Calculated properties

The reaction La* + 3 Cl* + 2 PMe3(g) → La vacancy + LaCl3(PMe3)2(g) at a top La atom (originally bonded to 8 Cl) on (10-10) LaCl3 (1.96 nm² cell) was studied in HSE06-D3(BJ)//r2SCAN+rVV10 (remark: not checked against measurements), where its overall ΔE per removed atom equals 2.73 eV.
The reaction Al* + 3 F* + CH4(g) → Al vacancy + AlF2(CH3)(g) + HF(g) at a top Al atom (originally bonded to 3 O and 3 F) on fluorinated α-Al2O3(0001) with 15.3 F/nm² (1.37 nm² cell) was studied in rev-vdW-DF2//r2SCAN+rVV10 (remark: r2SCAN+rVV10 missed its lab check on which materials etch), where its overall ΔE per removed atom equals 5.68 eV.
The reaction Ga* + 3 F* + SiI4(g) → Ga vacancy + GaF2I(g) + SiFI3(g) at a top Ga atom (originally bonded to 5 F) on five-coordinate site of GaF3(01-12) (2.01 nm² cell) was studied in HSE06-D3(BJ)//r2SCAN+rVV10 (remark: r2SCAN+rVV10 missed its lab check on which materials etch), where its overall ΔE per removed atom equals 3.14 eV.
The reaction Zr* + 4 F* + HBr(g) → Zr vacancy + ZrF3Br(g) + HF(g) at a top Zr atom (originally bonded to 6 F) on β-ZrF4(100) surface (1.54 nm² cell) was studied in r2SCAN+rVV10 (remark: this method missed its lab check on which materials etch), where its overall ΔE per removed atom equals 3.63 eV.
Within r2SCAN+rVV10, the reaction Co* + 2 PF3(g) → Co(PF3)2(g) at the added Co atom (originally bonded to 3 Co) on Co(0001) + adatom (1.31 nm² cell) (remark: not checked against measurements) is found to have an overall ΔE per removed atom of 1.09 eV.
Within r2SCAN+rVV10, the reaction Ni* + 2 Cl* + CF3COOH(g) → Ni vacancy + NiCl(CF3COO)(g) + HCl(g) at a top Ni atom (originally bonded to 5 Cl) on (10-14) NiCl2 (1.44 nm² cell) (remark: this method missed its lab check on which materials etch) is found to have an overall ΔE per removed atom of 3.68 eV.
The reaction Zn* + 2 F* + Sn(acac)2(g) → Zn vacancy + ZnF(acac)(g) + SnF(acac)(g) at a top Zn atom (originally bonded to 4 F and 1 O) on fluorinated w-ZnO(10-10) (11.9 F/nm²) (1.34 nm² cell) was studied in r2SCAN+rVV10 (remark: this method missed its lab check on which materials etch; the surface is metastable, as it has a lower form), where its overall ΔE per removed atom equals 1.99 eV.
The etch reaction 1/2 In2O3(s) + 3 HCl(g) + NMe3(g) → InCl3(NMe3)(g) + 1.5 H2O(g) of bulk In2O3 (space group Ia-3) was studied in RPBE//r2SCAN+rVV10 (remark: only r2SCAN+rVV10 has a lab check's verdict; the last uptake includes an O atom's return to its site), where its overall ΔE per removed atom equals -2.19 eV.
Within rev-vdW-DF2//r2SCAN+rVV10, the reaction Al* + 3 F* + 3 H2(g) → Al vacancy + AlH3(g) + 3 HF(g) at a top Al atom (originally bonded to 4 F and 2 O) on amorphous AlOF (in a rebuilt form of the surface, 1.39 nm² cell) (remark: r2SCAN+rVV10 missed its lab check on which materials etch; one site of one small amorphous model) is found to have an overall ΔE per removed atom of 9.78 eV.
Within HSE06-D3(BJ)//r2SCAN+rVV10, the reaction Cu* + 2 Cl* + N2H4(g) → Cu vacancy + CuCl2(N2H4)(g) at a top Cu atom (originally bonded to 4 Cl) on (001) CuCl2 (1.67 nm² cell) (remark: not checked against measurements; a lower magnetic state may exist; its electronic state is in doubt) is found to have an overall ΔE per removed atom of 2.24 eV.
The etch reaction Ir(s) + HCOOH(g) → Ir(HCOO)(g) + 0.5 H2(g) of solid iridium (space group Fm-3m) was studied in r2SCAN+rVV10 (remark: another spin state is close in energy), where its overall ΔE per removed atom equals 6.83 eV.
Within HSE06-D3(BJ)//r2SCAN+rVV10, the etch reaction 1/2 Ga2O3(s) + 3 H(Me2amd)(g) → Ga(Me2amd)3(g) + 1.5 H2O(g) (Me2amd = N,N'-dimethylacetamidinate) of Ga2O3(s) (space group C2/m) (remark: only r2SCAN+rVV10 has a lab check's verdict) is found to have an overall ΔE per removed atom of 1.19 eV.
Within RPBE//r2SCAN+rVV10, the reaction Sc* + 3 F* + 2 CH4(g) → Sc vacancy + ScF(CH3)2(g) + 2 HF(g) at a top Sc atom (originally bonded to 5 F) on five-coordinate site of ScF3(100) (1.62 nm² cell) (remark: r2SCAN+rVV10 missed its lab check on which materials etch; the vacancy's form may be peculiar to r2SCAN+rVV10) is found to have an overall ΔE per removed atom of 9.86 eV.
Within ωB97M-V//r2SCAN+rVV10, the etch reaction SnF4(s) + 2 CH4(g) → SnF2(CH3)2(g) + 2 HF(g) of SnF4(s) (space group I4/mmm) (remark: only r2SCAN+rVV10 has a lab check's verdict) is found to have an overall ΔE per removed atom of 2.84 eV.
The reaction Co* + 2 Cl* + pyridine(g) → CoCl2(py)(g) (py = pyridine) at the added Co atom (originally bonded to 4 Cl) on CoCl2(10-14) surface with one added formula unit of CoCl2 (1.49 nm² cell) was studied in RPBE//r2SCAN+rVV10 (remark: not checked against measurements; its electronic state is in doubt), where its overall ΔE per removed atom equals -0.64 eV.
The reaction Ti* + 4 F* + Hhfac(g) → Ti vacancy + TiF3(hfac)(g) + HF(g) at a top Ti atom (originally bonded to 4 O and 2 F) on anatase TiO2(101) after fluorination to 10.3 F nm⁻² (1.16 nm² cell) was studied in HSE06-D3(BJ)//r2SCAN+rVV10 (remark: r2SCAN+rVV10 missed its lab check on which materials etch), where its overall ΔE per removed atom equals 3.80 eV.
Within HSE06-D3(BJ)//r2SCAN+rVV10, the reaction Hf* + 4 F* + Hhfac(g) → Hf vacancy + HfF3(hfac)(g) + HF(g) at a top Hf atom (originally bonded to already come out onto the surface, 6.3 Å from its site, and has 6 F) on HfO2(-111) (monoclinic, fluorinated surface, 18.3 F/nm²) (in a rebuilt form of the surface, 1.31 nm² cell) (remark: r2SCAN+rVV10 missed its lab check on which materials etch; the surface has many rebuilt forms, and lower ones may exist; the surface is metastable, as it has a lower form) is found to have an overall ΔE per removed atom of 2.53 eV.
The reaction Hf* + 4 F* + 3 HBr(g) → Hf vacancy + HfFBr3(g) + 3 HF(g) at a top Hf atom (originally bonded to 6 F) on HfF4(100) (1.52 nm² cell) was studied in rev-vdW-DF2//r2SCAN+rVV10 (remark: r2SCAN+rVV10 missed its lab check on which materials etch), where its overall ΔE per removed atom equals 3.35 eV.
The reaction Hf* + 4 F* + 2 Si(CH3)3(OCH3)(g) → Hf vacancy + HfF2(OCH3)2(g) + 2 SiF(CH3)3(g) at a top Hf atom (originally bonded to 6 F) on amorphous HfF4 (1.39 nm² cell) was studied in rev-vdW-DF2//r2SCAN+rVV10 (remark: r2SCAN+rVV10 missed its lab check on which materials etch; one site of one small amorphous model), where its overall ΔE per removed atom equals 1.97 eV.
Within r2SCAN+rVV10, the etch reaction YF3(s) + 3 H2(g) → YH3(g) + 3 HF(g) of YF3(s) (space group Pnma) is found to have an overall ΔE per removed atom of 12.28 eV.
Within HSE06-D3(BJ)//r2SCAN+rVV10, the reaction Li* + F* + CH3CN(g) → Li vacancy + LiF(CH3CN)(g) at a top Li atom (originally bonded to 5 F) on LiF(100) (1.18 nm² cell) (remark: not checked against measurements) is found to have an overall ΔE per removed atom of 3.36 eV.
The reaction La* + 3 F* + pyridine(g) → La vacancy + LaF3(py)(g) (py = pyridine) at a top La atom (originally bonded to 9 F) on LaF3(0001) (1.33 nm² cell) was studied in RPBE//r2SCAN+rVV10 (remark: not checked against measurements), where its overall ΔE per removed atom equals 2.24 eV.
The reaction Mg* + 2 Cl* + 2 CF3COOH(g) → Mg vacancy + Mg(CF3COO)2(g) + 2 HCl(g) at a top Mg atom (originally bonded to 5 Cl) on MgCl2(10-14) (1.56 nm² cell) was studied in r2SCAN+rVV10 (remark: this method missed its lab check on which materials etch), where its overall ΔE per removed atom equals 2.86 eV.
Within RPBE//r2SCAN+rVV10, the etch reaction AlF3(s) + 3 HNMe2(g) → Al(NMe2)3(g) + 3 HF(g) of AlF3(s) (space group R-3c) (remark: only r2SCAN+rVV10 has a lab check's verdict) is found to have an overall ΔE per removed atom of 5.20 eV.